First-principles data

Formula  System  Functional  Remark  net charge of the reacting N atom from Bader analysis of the transition state [e]  net charge of the reacting Co atom from Bader analysis of the transition state [e]  net charge of the reacting C atom from Bader analysis of the transition state [e]
NH₂/NH-terminated β-Si₃N₄(0001) (6.0 NH₂ nm⁻², 6.0 NH nm⁻²)  reaction CoCp(CO)2 → Co(C5H5)(CO)* + CO (neutral ligand's displacement), 1.50 nm² cell  r2SCAN+rVV10  its electronic state is in doubt  -1.53  0.88  0.92